Computed values

## Ni2GeSi [Pmm2]
GGA-PBE results
lattice parameter a: 3.198 Å
lattice constant b: 3.276 Å
c-axis lattice parameter: 4.797 Å
ρ_calc: 7.207 g cm⁻³
avg. NN distance r_NN: 2.366 Å
shortest interatomic distance d_min: 2.335 Å

## ZrSeTe, sheet
GGA-PBE results
lattice parameter a: 3.871 Å
avg. NN distance r_NN: 2.766 Å
thickness d from the bottommost to the topmost atom: 3.381 Å
mean Zr–neighbor distance (6 nearest neighbors): 2.807 Å

## orthorhombic MoN3W2 [No. 38], P dopant on a N site (next to 4 Mo and 2 W), under +1% of biaxial strain in the (001) plane ({10-10} on the underlying hexagonal axes), 6.67% P
GGA-PBEsol results
lattice parameter a: 2.890 Å
lattice constant b: 2.875 Å
c-axis lattice parameter: 14.97 Å
average nearest-neighbor distance at the 6-coordinate dopant site: 2.340 Å
volumetric strain based on volume per atom: 1.814 %

## CsCl-type CoFe, Al dopant on a Fe site, 1 in 16
GGA-PBEsol results
lattice parameter a: 2.801 Å
average nearest-neighbor distance at the 8-coordinate dopant site: 2.452 Å
volumetric strain based on volume per atom: 0.260 %

## trigonal CGeSi4 [No. 156], In dopant on a Ge site, under -2% of biaxial strain in the (0001) plane (on the ordered crystal's own axes), 1 in 4
GGA-PBEsol results
lattice parameter a: 3.540 Å
c-axis lattice parameter: 9.327 Å
average nearest-neighbor distance at the 4-coordinate dopant site: 2.512 Å
volumetric strain based on volume per atom: 1.908 %

## As3GaIn2, film, in (11-20) orientation,, about 11 Å thick ({110} on the underlying cubic axes)
GGA-PBE results
lattice parameter a: 7.399 Å
lattice constant b: 10.48 Å
avg. NN distance r_NN: 2.567 Å
thickness d from the bottommost to the topmost atom: 9.283 Å

## cubic boron phosphide, S dopant on a P site, 1 in 16
r²SCAN results
lattice parameter a: 4.530 Å
average nearest-neighbor distance at the 4-coordinate dopant site: 1.992 Å
volumetric strain based on volume per atom: -0.161 %

## orthorhombic In2N5Sc3 [No. 71]
GGA-PBEsol results
lattice parameter a: 3.224 Å
lattice constant b: 4.544 Å
c-axis lattice parameter: 15.97 Å
ρ_calc: 6.169 g cm⁻³
avg. NN distance r_NN: 2.242 Å
mean In–neighbor distance (6 nearest neighbors): 2.301 Å